Calculated properties

r²SCAN+rVV10 gives monoclinic CuCr(NH3)4O4 (No. 15) a volume of 8 Å³/atom.
DFT-r2SCAN predicts that cubic Mn-Pd-Au-In compound MnPdAuIn (No. 216) has a net moment of 1.1 μB/atom.
DFT-r2SCAN predicts that Nb5WMo6 (Immm) has a mean Bader charge (Nb) of 0.61 e, a mean Bader charge (W) of -0.30 e and a mean Bader charge (Mo) of -0.46 e.
r²SCAN+U predicts that monoclinic strontium cerium chromium oxide Sr2CeCrO6 (No. 14) has a net moment of 0.2 μB/atom.